Calculated properties

* hydroxylated monoclinic ZrO2(-111), with 4.5 bridging OH per nm², surface Zr atom (bonded to 6 O, and to O of the adsorbate; 1.6 Å below the adsorbate-free surface's top heavy atom) beside adsorbed atomic O, coverage 0.75 per nm²: PBEsol ΔSCF on r2SCAN+rVV10 geometries (remark: its lab check passed, but had no case like this; a bond of the surface opens; less sure for a transition metal in a compound) XPS chemical shift of Zr 3d5/2 from the substrate component -0.06 eV